Computed values

When interstitial Ru (Ru_{i}) in monoclinic hafnium(IV) oxide (P2_1/c, no. 14) (charge +1, spin 1/2, about Ci symmetry, nucleus: Hf with 7 O at 2.04 to 2.24 Å, 7.03 Å from the atom with the most spin, mean of 2 alike) is calculated with PBEsol on HSE06 geometries, the net spin on the atom (in its Voronoi cell) is 0.000 electrons.
When a Mg–H defect pair (Mg_{Si}–H_{i}) in 4H-carborundum (4H polytype, charge +1, spin 1, on the quasi-cubic site of Si, about Cs symmetry, nucleus: Si with 4 C at 1.86 to 1.88 Å, 1.86 Å from the atom with the most spin, mean of 2 alike) is calculated with DD-PBE0 on HSE06 geometries, the net spin on the atom (in its Voronoi cell) is 0.005 electrons.
We ran r²SCAN on HSE06 geometries on C on N's site next to interstitial H in wurtzite AlN (P63mc) (charge +1, spin 1/2, about Cs symmetry, nucleus: C with 1 H at 1.10 Å and 4 Al at 2.00 to 2.22 Å, part of the defect and with the most spin) and found that its net spin on the atom (in its Voronoi cell) is 0.531 electrons.
When Zn on Si's site next to interstitial H in diamond cubic Si (Fd-3m) (charge 0, spin 1/2, about C1 symmetry, nucleus: Si with 4 Si at 2.35 to 2.36 Å, 3.76 Å from the atom with the most spin) is calculated with DD-PBE0 on HSE06 geometries (remark: probably depends on the cell's size), the net spin on the atom (in its Voronoi cell) is 0.022 electrons.